First-principles data

(010)-oriented Au4Pb3 surface (#63) by DFT-r2SCAN => surface energy 0.52 J/m²